When CsFeSiO4 in F-43m is calculated with HSE06, the theoretical band gap is 4.55 eV. We ran r2SCAN on beryllium phosphide in I41/amd, no. 141 and found that its theoretical band gap is 1.12 eV. When Ga4BaC5 in P21/m, no. 11 is calculated with r2SCAN+rVV10, the theoretical band gap is 0.00 eV. We ran r2SCAN on Sr4ON2 in P4122, no. 91 and found that its theoretical band gap is 0.00 eV.